Simulation summary

At the r²SCAN on HSE06 geometries level, the point defect Pt$_{\mathrm{Al}}$ in aluminum nitride (charge +2, spin 1/2, about Cs symmetry, nucleus: Al with 4 N at 1.85 to 1.94 Å, 2.97 Å from the atom with the most spin, mean of 2 alike) (remark: the isotropic part lacks core polarization) shows a ²⁷Al isotropic hyperfine coupling constant of -5.20 MHz and a ²⁷Al dipolar hyperfine coupling b (A$_{∥}$ = a$_{iso}$ + 2b) of 0.41 MHz.

At the DD-PBE0 on HSE06 geometries level, Cl on O's site next to F on O's site in alpha-Al2O3 [R-3c] (charge +1, spin 1/2, about C1 symmetry, nucleus: Al with 5 O at 1.80 to 2.20 Å, with the most spin) (remark: this charge is never the stable one; the isotropic part lacks core polarization) shows a ²⁷Al isotropic hyperfine coupling constant of 644 MHz and a ²⁷Al dipolar hyperfine coupling b (A$_{∥}$ = a$_{iso}$ + 2b) of 26.6 MHz.